Computed values

- InGaZnO4 (amorphous, quench rate = 3 K/ps), In atom (neighbours O at 2.09, 2.10, 2.11 and 2.18 Å; nearest metal In at 3.24 Å; 2.22 Å from the defect) with the most spin in its sphere at an O vacancy with one H 2.8 Å away (charge 0; as H on metal; the missing O was bonded to 1 Ga and 3 Zn; the metals nearest to the vacant site are Zn at 1.9 Å, In at 2.2 Å, Zn at 2.6 Å, Zn at 2.7 Å and Zn at 3.1 Å): r²SCAN (remark: not checked against measurements; a learned potential made the glass; it may ionize in a larger cell; this method's Ga and In couplings were 30 to 70% too small in two measured radicals; the isotropic part lacks core polarization; this form is never the stable one in HSE06) isotropic ¹¹⁵In HFCC 1696 MHz, principal ¹¹⁵In hyperfine coupling constant of least magnitude 1652 MHz, middle eigenvalue of the In-115 hyperfine matrix (ordered by magnitude) 1655 MHz, ¹¹⁵In hyperfine coupling tensor principal component (largest in magnitude) 1782 MHz